Simulation summary

With HSE06 on r2SCAN geometries, we obtain for an O atom (neighbours Ga at 1.81 Å (which has 4 O), In at 2.14 Å (6 O), In at 2.21 Å (5 O); 3.12 Å from the defect) at an O vacancy (charge 0; the missing O was bonded to 1 In, 1 Ga and 2 Zn; nearest metals Ga at 1.7 Å, Zn at 2.0 Å, In at 2.4 Å, Zn at 2.5 Å and Ga at 3.2 Å) in amorphous In-Ga-Zn oxide (In:Ga:Zn = 3:2:1) (remark: such values missed their lab check; a learned potential made the glass) a nuclear quadrupole coupling constant C_Q of ¹⁷O of 5.54 MHz and a quadrupole asymmetry parameter η of 0.82.
Calculations on an O atom (bonded to 1 In and 3 Zn; 3.33 Å from the defect) at two interstitial H from a split H2 (charge 0; as one H on metal and a hydroxyl; the metals nearest to either H are Zn at 1.6 Å, Zn at 1.7 Å, Zn at 2.5 Å, Zn at 2.5 Å and In at 2.7 Å) in amorphous In-Zn oxide (In:Zn = 1:3) with LAK on r2SCAN geometries (remark: such values missed their lab check; a learned potential made the glass; includes a lasting rearrangement of the glass) yield a nuclear quadrupole coupling constant C_Q of ¹⁷O of 2.84 MHz.
Calculations on an O atom (bonded to 1 Ga and 2 Zn; 3.00 Å from the defect) at an O vacancy with one H 2.3 Å away (charge -1; as H on metal; the missing O was bonded to 1 Ga and 3 Zn; the metals nearest to the vacant site are Zn at 1.3 Å, Ga at 1.5 Å, Zn at 2.0 Å, Zn at 2.4 Å and Zn at 3.5 Å) in Ga-Zn-O in the amorphous phase (Ga:Zn at. ratio 1:5) with r2SCAN meta-GGA (remark: such values missed their lab check; a learned potential made the glass; metals trap two of the electrons, and in HSE06 such forms are almost never as stable as charge +1) yield a nuclear quadrupole coupling constant C_Q of ¹⁷O of 3.80 MHz and a quadrupole asymmetry parameter η of 0.06.
With HSE06 on r2SCAN geometries, we obtain for an O atom (bonded to 1 In and 3 Zn; 3.48 Å from the defect) at an O vacancy holding one H (charge -1; as H on metal; the missing O was bonded to 4 Zn; nearest metals Zn at 1.7 Å, Zn at 1.7 Å, Zn at 1.9 Å, Zn at 2.3 Å and Zn at 3.2 Å) in In-Zn-O in the amorphous phase (In:Zn at. ratio 1:2) (remark: such values missed their lab check; a learned potential made the glass; it may ionize in a larger cell; metals trap two of the electrons, and in HSE06 such forms are almost never as stable as charge +1) a nuclear quadrupole coupling constant C_Q of ¹⁷O of 4.96 MHz.
Calculations on an O atom (bonded to 1 In and 3 Ga at 1.88 to 2.33 Å) in In-Ga-O in the amorphous phase (In:Ga at. ratio 1:2) (defect-free, quenched sample 3) with r2SCAN meta-GGA (remark: such values missed their lab check; a learned potential made the glass) yield a nuclear quadrupole coupling constant C_Q of ¹⁷O of 1.97 MHz and a quadrupole asymmetry parameter η of 0.64.
Calculations on an O atom (bonded to 1 Ga and 2 Zn; 3.97 Å from the defect) at interstitial H (charge +1; as a hydroxyl; nearest metals Ga at 2.3 Å, Ga at 2.4 Å, Ga at 2.6 Å, Zn at 2.6 Å and Zn at 3.0 Å) in Ga-Zn-O in the amorphous phase (Ga:Zn at. ratio 2:1) with HSE06 on r2SCAN geometries (remark: such values missed their lab check; a learned potential made the glass) yield a nuclear quadrupole coupling constant C_Q of ¹⁷O of 5.20 MHz.
Calculations on an O atom (bonded to 2 Ga and 1 Zn; 3.04 Å from the defect) at an O vacancy with one H 2.1 Å away (charge -1; as H on metal; the missing O was bonded to 3 Ga; the metals nearest to the vacant site are Ga at 1.5 Å, Ga at 1.7 Å, Ga at 2.5 Å, Ga at 3.5 Å and Zn at 3.5 Å) in Ga-Zn-O in the amorphous phase (Ga:Zn at. ratio 5:1) with LAK on r2SCAN geometries (remark: such values missed their lab check; a learned potential made the glass; metals trap two of the electrons) yield a nuclear quadrupole coupling constant C_Q of ¹⁷O of 4.29 MHz.
Calculations on an O atom (bonded to 1 In and 2 Ga; 2.90 Å from the defect) at an O vacancy holding one H (charge -1; as H on metal; the missing O was bonded to 1 In and 2 Ga; nearest metals Ga at 1.4 Å, Ga at 1.6 Å, In at 2.4 Å, Ga at 2.8 Å and Ga at 3.4 Å) in amorphous In-Ga oxide (In:Ga = 1:5) with r2SCAN meta-GGA (remark: such values missed their lab check; a learned potential made the glass; metals trap two of the electrons, and in HSE06 such forms are almost never as stable as charge +1) yield a nuclear quadrupole coupling constant C_Q of ¹⁷O of 5.97 MHz and a quadrupole asymmetry parameter η of 0.74.
Calculations on an O atom (bonded to 2 In and 2 Zn at 1.92 to 2.21 Å) in In-Zn-O in the amorphous phase (In:Zn at. ratio 2:1) (defect-free, quenched sample 3) with r2SCAN meta-GGA (remark: such values missed their lab check; a learned potential made the glass) yield a nuclear quadrupole coupling constant C_Q of ¹⁷O of 1.61 MHz and a quadrupole asymmetry parameter η of 0.88.
With r2SCAN meta-GGA, we obtain for an O atom (bonded to 1 Ga and 2 Zn at 1.81 to 1.94 Å) in a-InGaZnO (In:Ga:Zn = 3:1:1) (defect-free, quenched sample 5) (remark: such values missed their lab check; a learned potential made the glass) a nuclear quadrupole coupling constant C_Q of ¹⁷O of 4.78 MHz and a quadrupole asymmetry parameter η of 0.34.
Calculations on an O atom (bonded to 2 In and 2 Ga; 2.45 Å from the defect) at an O vacancy holding two H (charge +2; as one H on metal and a hydroxyl; the missing O was bonded to 2 In and 2 Ga; nearest metals Ga at 1.9 Å, Ga at 2.4 Å, In at 2.5 Å, In at 3.0 Å and In at 3.4 Å) in a-InGaZnO (In:Ga:Zn = 2:3:1) with r2SCAN meta-GGA (remark: such values missed their lab check; a learned potential made the glass) yield a nuclear quadrupole coupling constant C_Q of ¹⁷O of 3.56 MHz and a quadrupole asymmetry parameter η of 0.76.
Calculations on an O atom (bonded to 1 In, 1 Ga and 2 Zn at 1.91 to 2.19 Å) in a-InGaZnO (In:Ga:Zn = 2:1:2) (defect-free, quenched sample 6) with r2SCAN meta-GGA (remark: such values missed their lab check; a learned potential made the glass) yield a nuclear quadrupole coupling constant C_Q of ¹⁷O of 1.99 MHz and a quadrupole asymmetry parameter η of 0.67.
With r2SCAN meta-GGA, we obtain for an O atom (bonded to 2 In and 2 Zn; 3.61 Å from the defect) at interstitial H (charge -1; as a hydroxyl; nearest metals Zn at 2.3 Å, In at 2.5 Å, Zn at 2.6 Å, In at 2.8 Å and In at 2.8 Å) in a-InGaZnO (In:Ga:Zn = 2:1:3) (remark: such values missed their lab check; a learned potential made the glass; it may ionize in a larger cell; metals trap two of the electrons, and in HSE06 such forms are almost never as stable as charge +1) a nuclear quadrupole coupling constant C_Q of ¹⁷O of 2.46 MHz and a quadrupole asymmetry parameter η of 0.73.
With LAK on r2SCAN geometries, we obtain for an O atom (bonded to 3 Ga; 2.38 Å from the defect) at interstitial H (charge -1; as H on metal; nearest metals Ga at 1.5 Å, Ga at 2.2 Å, Ga at 2.7 Å, Ga at 2.8 Å and Ga at 2.9 Å) in amorphous form of Ga₂O₃ (remark: such values missed their lab check; a learned potential made the glass; usually not the lowest form at this charge) a nuclear quadrupole coupling constant C_Q of ¹⁷O of 6.08 MHz.
With HSE06 on r2SCAN geometries, we obtain for an O atom (bonded to 3 In and 1 Ga; 3.34 Å from the defect) at interstitial H (charge -1; as a hydroxyl; nearest metals In at 2.5 Å, In at 2.6 Å, In at 2.8 Å, In at 3.0 Å and In at 3.3 Å) in amorphous In-Ga oxide (In:Ga = 3:1) (remark: such values missed their lab check; a learned potential made the glass; it may ionize in a larger cell; metals trap two of the electrons, and in HSE06 such forms are almost never as stable as charge +1) a nuclear quadrupole coupling constant C_Q of ¹⁷O of -3.23 MHz.
Calculations on an O atom (bonded to 1 In, 2 Ga and 1 Zn; to 1 In and 2 Ga without the defect; 2.96 Å from the defect) at an O vacancy holding one H (charge +1; as H on metal; the missing O was bonded to 2 Ga and 1 Zn; nearest metals Zn at 1.6 Å, Ga at 1.7 Å, Ga at 3.1 Å, Ga at 3.1 Å and Ga at 3.3 Å) in a-InGaZnO (In:Ga:Zn = 1:4:1) with r2SCAN meta-GGA (remark: such values missed their lab check; a learned potential made the glass) yield a nuclear quadrupole coupling constant C_Q of ¹⁷O of 4.65 MHz and a quadrupole asymmetry parameter η of 0.11.